DFT results

| Formula | Symmetry | Method | ΔHf [eV atom⁻¹] | experiment |
|---|---|---|---|---|
| Ba2CaRh | Immm | r2SCAN | -0.24 | - |
| AsCdP | I2_12_12_1, No. 24 | r2SCAN | -0.15 | - |
| HfO9V3 | Cc, No. 9 | r2SCAN+U | -2.69 | - |
| calcium acetylide-III | - | r2SCAN+rVV10 | -0.14 | CaC2 (I4/mmm): formation enthalpy -59.1 kJ/mol (298 K) |
| 1T-hafnium disulphide | P-3m1, No. 164 | rev-vdW-DF2 | -1.64 | - |
| Ag3F7Zr | Cm, No. 8 | r2SCANh | -2.53 | - |
| MnNa2O8Sn3 | R3m, No. 160 | HSE06 | -1.72 | - |
| BeP2Si | I-42d, No. 122 | r2SCAN+rVV10 | -0.45 | - |
| Co15Mn2Th2 | R-3m, No. 166 | r2SCAN | -0.09 | - |
| GeO6Si2 | C2, No. 5 | r2SCAN | -2.59 | - |
| CaF4Rb2 | I4/mmm, No. 139 | r2SCAN+rVV10 | -3.51 | - |
| CaSiSr | Pnma, No. 62 | r2SCAN | -0.55 | - |
| PbMg2Cl6 | P-31m | r2SCAN | -1.86 | - |
| AlCrO4Zn | Imma, No. 74 | HSE06 | -2.48 | - |
| AuLaSn2 | P4/nmm, No. 129 | r2SCAN | -0.63 | - |
| Pu2O2S | P-3m1 | r2SCAN | -3.12 | - |
| CoZn3 | P6_3/mmc, No. 194 | r2SCAN | -0.01 | - |
| double perovskite CrO6Sr2Ta | - | r2SCAN+U | -3.21 | - |
| Ti3GaC | Cmcm | r2SCAN | -0.76 | - |
| Fe5Li2O16Si5 | P1, No. 1 | r2SCAN+U | -2.43 | - |
| B2DyIr3 | P6/mmm, No. 191 | r2SCAN | -0.77 | - |
| CaFe4Al8 | I4/mmm | r2SCAN | -0.30 | - |
| CaCu5 | P6/mmm | r2SCAN | -0.12 | - |
| K2Fe4O7 | P-31m | r2SCAN+U | -1.77 | - |
| Mn3FeGe2 | Ibam | r2SCAN | -0.16 | - |
| MgPuO4 | Cmmm | r2SCAN | -2.77 | - |
| SbTi6Tl | Amm2, No. 38 | r2SCAN | -0.24 | - |
| Y5Zr3N8 | R-3m | r2SCAN | -1.97 | - |
| Br5Ca2Cs3I2 | I4/mmm, No. 139 | r2SCAN | -2.14 | - |
| C15 CaNi2 | Fd-3m, No. 227 | r2SCAN | -0.12 | - |
| Al2Cr3CuS8 | R3m, No. 160 | r2SCAN | -1.10 | - |
| skutterudite As12CeRu4 | - | r2SCAN | -0.55 | - |